Simulation summary

At the r2SCAN level, the Rh<sub>3</sub>Y<sub>2</sub>Li(11-20) surface (R-3m, rhombohedral) shows a surface energy of 1.47 J m⁻².
According to r2SCAN+rVV10, the Bi<sub>2</sub>Ti<sub>3</sub>CsSb<sub>3</sub>(0001) surface (P6<sub>3</sub>/mmc, hexagonal) (alternative termination) has a surface energy of 0.37 J m⁻².
According to r2SCAN, the (001) surface of KIr2B2 (I4/mmm) has a surface energy of 0.45 J m⁻².
At the r2SCAN+rVV10 level, the (0001) surface of CsPaO3 (R-3) shows a surface energy of 0.24 J m⁻².
At the PBE level, the Ir<sub>2</sub>KP<sub>2</sub>(0 0 1) surface (I4/mmm, tetragonal) shows a surface energy of 0.30 J m⁻².
At the r2SCAN level, the Ir<sub>12</sub>Lu<sub>11</sub>Sr(1 1 0) surface (Cmmm, orthorhombic) shows a surface energy of 1.55 J m⁻².
At the r2SCAN+rVV10 level, the β-NiZrH(0 1 0) surface (Cmcm, orthorhombic) (spin-unpolarized) shows a surface energy of 1.93 J m⁻².
At the r2SCAN level, the Mo<sub>6</sub>HgS<sub>8</sub>(3-1-21) surface (R-3, rhombohedral) shows a surface energy of 0.58 J m⁻².
At the r2SCAN level, the Ir<sub>2</sub>BaGeSi(0 0 1) surface (I4mm, tetragonal) (alternative termination) shows a surface energy of 0.95 J m⁻².
At the r2SCAN level, the PtBaSi<sub>3</sub>(1 0 3) surface (I4mm, tetragonal) shows a surface energy of 0.89 J m⁻².
At the r2SCAN+rVV10 level, the (110) surface of delta′-LiAl3 (Pm-3m) shows a surface energy of 1.07 J m⁻².
At the r2SCAN level, the Pb(1 1 0) surface (Fm-3m, cubic) shows a surface energy of 0.32 J m⁻². Experiment gives Pb (Fm-3m) a mean surface energy of 0.56 J/m² (generally measured just below the melting point).